Computed values

Within r2SCAN+rVV10//rev-vdW-DF2, CHC(C)O* + O* → CC(C)O* + OH* on Mo(111) (remark: the same calculation in rev-vdW-DF2 missed its lab check) is found to have an activation barrier from reactants adsorbed at infinite separation of 2.03 eV. the reaction between adsorbed cyclo[C(C(CH₂)(CH₃))CH(O)CHC(CH₂)CHCH] and adsorbed O that yields adsorbed cyclo[C(C(CH₂)₂)CH(O)CHC(CH₂)CHCH] and OH on Ru(0001) was studied in RPBE//rev-vdW-DF2, where its activation barrier from reactants adsorbed at infinite separation equals 1.19 eV.